Computed values

According to r²SCAN+rVV10, Ba2La3Te6 in C2/m has a C44 of 26.3 GPa, a C55 of 26.8 GPa, a C66 of 19.7 GPa, a C15 of -13.3 GPa, a C25 of 11.8 GPa and a C35 of -0.6 GPa.
According to r²SCAN+rVV10, SnMnTl2Te4 in I-42m, no. 121 has an abs(m_spin) on Mn (SOC) of 4.39 Bohr magnetons.